{"compound": "FePd2Pt", "space_group": "P4/mmm, #123", "method": "r2SCAN meta-GGA", "magnetisation [T]": 0.82, "spin polarisation at Fermi level [%]": -50}